First-principles data

* Sr2Au3Bi [Fmmm], neutral Sr vacancy defect (VSr) (13-fold site), 36-atom cell, μ_i = μ_i(pure element): SevenNet-0 (machine-learned potential) formation energy 2.97 eV
* SrZnBiH [P3m1], neutral H vacancy, 36-atom cell, from the pure elements: GGA-PBEsol (remark: doubtful) formation energy 0.72 eV
* ZnBiInS4 [Imma], neutral Zn vacancy defect (VZn), 28-atom cell, μ_i = μ_i(pure element): r²SCAN formation energy 2.94 eV
* Nb3Pd [Pm-3n], neutral Pd vacancy defect (VPd), 32-atom simulation cell, Nb-rich chemical potentials: GGA-PBEsol formation energy 3.12 eV
* Sn2Te3 [R-3m], neutral H interstitial (H(i)), 35-atom simulation cell, Sn-rich chemical potentials: PET-MAD-S 1.6 (machine-learned potential) (remark: doubtful: it includes the strain energy of another functional's geometry) formation energy 0.79 eV
* Ca3MgPd8 [Cm], neutral C interstitial (C(i)), 36-atom cell, μ_i = μ_i(pure element): TM (remark: doubtful: it includes the strain energy of another functional's geometry) formation energy 1.87 eV
* ZrHgS2 [R-3m], neutral Hg vacancy defect (VHg), 28-atom cell, μ_i = μ_i(pure element): r²SCAN (remark: doubtful: it includes the strain energy of another functional's geometry) formation energy 0.13 eV
* Ba3Al2Sn3 [P21/m], neutral Ba vacancy defect (VBa) (12-fold site), 32-atom cell, μ_i = μ_i(pure element): GGA-PBEsol formation energy 2.41 eV
* KCuF3 [Pm-3m], neutral F vacancy defect (VF), 40-atom cell, μ_i = μ_i(pure element): r2SCAN+D4 formation energy 3.28 eV
* Zr6NbC7 [R-3m], neutral Zr vacancy defect (VZr) (site 1 of 3), 42-atom cell, μ_i = μ_i(pure element): r²SCAN (remark: doubtful: the cell's symmetry or starting geometry may have kept it from a lower structure) formation energy 9.49 eV
* YRuZn2 [I4/mmm], neutral Ru vacancy defect (VRu), 32-atom cell, μ_i = μ_i(pure element): GGA-PBEsol formation energy 1.11 eV
* Ti5Nb3C4 [Cm], neutral B interstitial (B(i)), 24-atom cell, μ_i = μ_i(pure element): r2SCAN+rVV10 formation energy -1.17 eV
* Ga5AlN6 [Pmm2], neutral Al vacancy defect (VAl), 48-atom cell, μ_i = μ_i(pure element): OFR2 (remark: doubtful: it includes the strain energy of another functional's geometry) formation energy 8.88 eV
* Cu3BiO4 [Pm-3n], neutral Bi vacancy, 32-atom cell, from the pure elements: HSE06 (remark: doubtful: it includes the strain energy of another functional's geometry) formation energy 2.89 eV
* RbGaPH [P3m1], neutral Rb vacancy defect (VRb), 36-atom cell, μ_i = μ_i(pure element): SevenNet-l3i5 (machine-learned potential) formation energy 1.18 eV
* ScMnFe4 [F-43m], neutral Fe-on-Mn antisite, 24-atom cell, from the pure elements: HSE06 (remark: doubtful: it includes the strain energy of another functional's geometry) formation energy -0.45 eV
* WSTe [P-6m2], neutral W vacancy defect (VW) (next to 6 S), 24-atom cell, μ_i = μ_i(pure element): r2SCAN+D3(BJ) formation energy 5.67 eV
* HfFe6Ga6 [Immm], neutral Hf on the Fe site (HfFe) (site 2 of 2), 26-atom cell, μ_i = μ_i(pure element): PET-OMat-S (machine-learned potential) formation energy 1.12 eV
* AuNiSb [F-43m], neutral Sb vacancy defect (VSb), 24-atom cell, μ_i = μ_i(pure element): SCAN+rVV10 (remark: doubtful: it includes the strain energy of another functional's geometry) formation energy 2.81 eV
* RhGaSb [F-43m], neutral Ga-on-Sb antisite, 24-atom cell, from the pure elements: OFR2 (remark: doubtful: it includes the strain energy of another functional's geometry) formation energy 0.21 eV
* ScTi5Co6 [Immm], neutral Sc on the Co site (ScCo) (next to 6 Co, 1 Sc and 7 Ti), 24-atom cell, μ_i = μ_i(pure element): GGA-PBEsol formation energy 2.30 eV
* ordered Ga0.25Al0.75As [R3m], neutral Al vacancy defect (VAl) (site 3 of 6), 48-atom cell, μ_i = μ_i(pure element): HSE06 (remark: doubtful: it includes the strain energy of another functional's geometry) formation energy 5.08 eV
* LaGaAl3 [I4mm], neutral La-on-Al antisite (4-fold site), 45-atom cell, from the pure elements: HSE06 (remark: doubtful: it includes the strain energy of another functional's geometry) formation energy 1.67 eV
* CrRh4Ga3 [R-3m], neutral Ga vacancy defect (VGa) (14-fold site), 32-atom cell, μ_i = μ_i(pure element): GGA-PBEsol formation energy 2.43 eV
* Tl5Te2Br [I4/mcm], neutral Br vacancy defect (VBr), 32-atom cell, μ_i = μ_i(pure element): GGA-PBEsol formation energy 2.46 eV
* Ca3Pd2Sn3 [P-1], neutral Ca vacancy (14-fold site), 32-atom cell, from the pure elements: GGA-PBEsol formation energy 2.14 eV
* Ga2Al [P4/mmm], neutral Ga vacancy defect (VGa), 54-atom simulation cell, Ga-rich chemical potentials: LDA (remark: doubtful: it includes the strain energy of another functional's geometry) formation energy 0.55 eV
* Fe2P2O7 [C2/m], neutral O vacancy (site 3 of 3), 33-atom cell, from the pure elements: r²SCAN (remark: doubtful: the cells may be in different spin or electronic states, so their differences needn't come from the stated change) formation energy 3.70 eV
* TiCo7 [Fm-3m], neutral Co vacancy defect (VCo) (next to 12 Co), 32-atom simulation cell, Ti-rich chemical potentials: r²SCAN (remark: doubtful) formation energy 1.98 eV
* Co2NiCuAl4 [P4/mmm], neutral Ni on the Cu site (NiCu), 32-atom cell, μ_i = μ_i(pure element): r²SCAN (remark: doubtful: it includes the strain energy of another functional's geometry) formation energy -0.97 eV
* ordered In0.2Ga0.8P0.6As0.4 [I-4m2], neutral P vacancy defect (VP) (site 2 of 2), 30-atom cell, μ_i = μ_i(pure element): SOGGA11 (remark: doubtful: it includes the strain energy of another functional's geometry) formation energy 3.11 eV
* YNbO4 [P2/c], neutral Nb interstitial, 24-atom cell, from the pure elements: r2SCAN+rVV10 formation energy 3.10 eV